DFT results

single W atom adsorbed on Cu(111), no chemical reaction with the support
functional: GGA-PBEsol
remark: the same calculation in r2SCAN+rVV10 missed its lab check
binding energy against the free atom (positive if bound): 3.57 eV